{"compound": "NiAl (CsCl prototype), Σ3 (112)[1-10] symmetric tilt grain boundary, Zn on Ni site", "system": "most favorable segregation site, 1 solute per 0.80 nm²", "method": "DFT (r2SCAN)", "solute-to-nearest-Ni distance for the Zn solute [angstrom]": 2.41, "solute-to-nearest-Al distance for the Zn solute [angstrom]": 2.53, "volume of the Voronoi polyhedron around the Zn solute [Å3]": 12.8}